Calculated properties

r2SCAN with HSE06 band edges run on Cu2CdSnSe2S2 [Fmm2], missing tin atom finished: unpaired-spin count for q = +2 = 0.00, unpaired-spin count for q = +1 = 1, unpaired-spin count for q = 0 = 0.00, unpaired-spin count for q = -2 = 0.00
HSE06 run on Li5La5Si4N12 [P-4b2], phosphorus replacing silicon finished: transition level ε(0/+) measured from the VBM = 3.48 eV, transition level ε(0/+) measured down from the CBM = 0.06 eV
HSE06 run on zinc-blende GaAs [F-43m], pair made of magnesium replacing gallium and tellurium replacing arsenic finished: magnetic moment (q = 0) = 0 Bohr magnetons
DD-RSH-CAM run on Li2HfO3 [C2/c], Nb on Hf's site finished: transition level ε(3-/2-) measured from the VBM = 7.66 eV, transition level ε(3-/2-) measured down from the CBM = 0.01 eV
r2SCAN run on LaPd4Pt2 (101) [I4/mmm], terminated by 2 Pd over Pt finished: vacuum work function = 4.77 eV
r2SCAN run on Y5ScIn6 [Immm], (011) surface, ending in half a plane of Y over In, Y and In finished: γ_surf = 1.05 J/m2
r2SCAN+rVV10 run on MoO2(NO3)2 (100) [P21/c], terminated by O over ON finished: vertical relaxation of surface oxygen (negative towards the centre of the slab) = 0.01 angstrom
r2SCAN run on Sr2Ge3O8 [C2/m], (31-1) surface, ending in O over O and Ge finished: theoretical surface band gap = 3.51 eV
r2SCAN+rVV10 with HSE06 band edges run on AgBiP2S6 [P-1], S vacancy, site 2i at 0.18 0.82 0.08, in the growth that favours it most (remark: further charges may be stable) finished: formation energy E_f of the defect with charge +2 for a Fermi level at the top of the valence band = -0.10 eV, formation energy E_f of the defect with charge 0 for a Fermi level at the top of the valence band = 0.87 eV, formation energy E_f of the defect with charge -1 for a Fermi level at the top of the valence band = 2.64 eV, formation energy E_f of the defect with charge -2 for a Fermi level at the top of the valence band = 4.05 eV
r2SCAN run on SrTiSi3O9 (10-12) [P-6c2], terminated by O over O and O and, on the other side, terminated by O over Si finished: average surface energy of the two slab faces = 1.32 J/m2, average tensile surface stress (τ11 + τ22)/2 = 0.3 N/m
r2SCAN run on Li2TaNbO6 [P4mm] finished: Nb–O nearest-neighbor distance = 1.78 angstrom, Ta–O nearest-neighbor distance = 1.81 angstrom, Li–O nearest-neighbor distance = 2.09 angstrom
r2SCAN+U run on NiAu2F8 (010) [P21/c], terminated by F over AuF2 (out of AuF3), F (out of AuF3) and Ni, from the bulk band edges finished: electron affinity χ = 6.94 eV
r2SCAN run on LaRh2B2C [I4/mmm], (112) surface, ending in B over LaRh2C finished: γ_surf = 1.55 J/m2
HSE06 run on beta-Si3N4, pair made of carbon replacing nitrogen and an oxygen interstitial finished: metastable transition level ε(2-/-) measured from the VBM = 4.93 eV, metastable transition level ε(2-/-) measured down from the CBM = 0.85 eV
r2SCAN+rVV10 run on Ba2Zn2Bi2O (10-11) [P63/mmc], terminated by half a plane of BaZn2 over O finished: γ_surf = 0.84 J/m2
r2SCAN run on Cu2Cd0.375Zn0.625GeS4 [Pmn21], random alloy finished: formation energy per atom = -0.54 eV/atom
r2SCAN with HSE06 band edges run on BeO [P42/mnm], gallium replacing beryllium finished: ZPL energy for hole capture by the -1 charge state = 6.45 eV, reorganisation energy λ for hole capture by a centre of charge -1 = 2.03 eV, average vibrational quantum for hole capture by a center of charge -1 = 79 meV, S (Huang–Rhys, lower bound) for h⁺ capture at q = -1 = 25.7, crossing-point barrier for nonradiative multiphonon hole capture by the center in charge state -1 = 2.39 eV, vertical emission energy for radiative hole capture by the -1 state = 4.41 eV
r2SCAN+U run on TiVO3 (0001) [R-3], terminated by V over 3 O, from the bulk band edges finished: E_vac − E_VBM = 3.38 eV
r2SCAN run on ZrRhSn [P-62m], (0001) surface, ending in Zr3Rh over Rh2Sn3 finished: vacuum work function = 3.38 eV
r2SCAN+rVV10 run on Ge2SiS4 (100) [P21/c], terminated by Ge over S finished: directionally averaged tensile surface stress = 0.0 N/m
HSE06 run on Gd3MoO7 (011) [P212121], terminated by half a plane of O over O, O, 2 O, 2 O, 3 Gd, 2 Mo, 3 Gd, 2 O, 2 O, O, O, 2 O and 2 O, from the bulk band edges finished: electron affinity χ = 3.16 eV
r2SCAN run on NbAs2 (001) [C2/m], terminated by As over Nb finished: vacuum work function = 5.01 eV
r2SCAN+U run on β-VO(SO4), (100) face, terminated by O (out of O3S) over O, V, O2S (out of O3S), O, O and O3S, from the bulk band edges finished: E_vac − E_VBM = 8.97 eV
r2SCAN run on LaAuSn0.5Ge0.5 [P63mc], randomly mixed alloy finished: formation energy per atom = -0.95 eV/atom
r2SCAN run on Ba3P6O6N8 (10-10) [P-3], terminated by P over O, from the bulk band edges finished: electron affinity χ = 0.01 eV
r2SCAN run on Ba2Ir3PdSb4 (101) [P-4m2], terminated by PdSb over IrSb finished: vacuum work function = 4.74 eV
r2SCAN+rVV10 run on C6H6N4Ni [Pbcn] finished: repeat distance per layer in the bulk = 5.13 angstrom, shortest interlayer contact = 2.18 angstrom
r2SCAN run on CaZn2P2 [P-3m1] finished: formation energy per atom = -0.85 eV/atom
r2SCAN on a learned potential's paths run on Ca6AuIn2 [P42/mnm], calcium vacancy (v_Ca) diffusion, path: the easiest finished: migration energy ΔEm = 0.75 eV
HSE06 run on c-Si, pair made of a substitutional tin atom and a nickel interstitial finished: Eb (> 0 is attractive) for (Sn_Si–Ni_i)• from Sn_Si× + Ni_i× + h⁺ = 0.02 eV
r2SCAN run on Ca5Ag2Ga (001) [I4/mcm], terminated by Ga over 2 Ca and, on the other side, terminated by 2 Ca over CaAg2 finished: average surface energy of the two slab faces = 0.69 J/m2, average tensile surface stress (τ11 + τ22)/2 = -0.4 N/m
r2SCAN run on zircon GdVO4 finished: E above hull = 0.0 meV atom⁻¹, crystal binding energy relative to isolated atoms = 6.59 eV/atom, theoretical density = 5.48 g/cm³; vs expt.: density = 5.47 g/cm³ (single crystal)